Calculated properties

adsorbed Mo(CH2CHCHCH2)3 on Mo(110) by rev-vdW-DF2 (remark: some starts fell apart, so it may be short-lived) -> shortest Mo_ads–Mo_surf distance 2.37 Å, shortest C–Mo bond length between adsorbate and surface 2.18 Å, shortest H–Mo bond length between adsorbate and surface 1.93 Å, d_max(C-C) within the adsorbate 1.52 Å, max. C-H bond length (adsorbate) 1.18 Å, max. Mo-C bond length (adsorbate) 2.53 Å